Computed values

ωB97X-D3(BJ) predicts that the product complex for the gas-phase ligand-exchange reaction TaBr5 + Al(C2H5)3 → Ta(C2H5)Br4 + Al(C2H5)2Br (singlet) has a Al-Br distance (bond that the reaction forms) of 2.43 Å and a Al-Br Mayer bond order (bond that the reaction forms) of 0.61.
PBE0-D3(BJ) predicts that gaseous AlH(CH3)Br has a Al-Br distance (centre to ligand) of 2.262 Å, a Al-C distance (centre to ligand) of 1.938 Å, a Al-H distance (centre to ligand) of 1.578 Å, an intrinsic atomic orbital charge on the central Al of 0.92 e and a Bader charge on the central Al of 2.26 e.
PBE0-D3(BJ) predicts that gaseous AlBr3(NMe3) has a Al-Br distance (centre to ligand) of 2.279 Å, a Al-N distance (centre to ligand) of 2.013 Å, an intrinsic atomic orbital charge on the central Al of 0.78 e and a Bader charge on the central Al of 2.37 e.
ωB97X-D3(BJ) gives gaseous AlBrI (name: bromoiodoaluminium) a Al-Br distance of 2.257 Å, a Al-I distance of 2.460 Å and a Br-Al-I angle of 118 degrees.
ωB97X-D3(BJ) predicts that gaseous AlBr2I⁻ (doublet, anion of: dibromoiodoaluminium) has a Al-Br distance (center to ligand) of 2.352 Å, a Al-I distance of 2.574 Å, a Br-Al-Br angle of 108 degrees and a Br-Al-I angle of 107 degrees.
ωB97X-D3(BJ) gives gaseous AlBrI2⁻ (doublet, anion of: bromodiiodoaluminium) a Al-Br distance of 2.350 Å, a Al-I distance (center to ligand) of 2.571 Å, a Br-Al-I angle of 108 degrees and a I-Al-I angle of 107 degrees.
ωB97X-D3(BJ) gives the product complex of the gas-phase ligand exchange TiBr4 + Al(N(CH3)2)3 → Ti(N(CH3)2)Br3 + Al(N(CH3)2)2Br (singlet) a Al-Br distance (bond that the reaction forms) of 2.29 Å and a Al-Br Mayer bond order (bond that the reaction forms) of 1.11.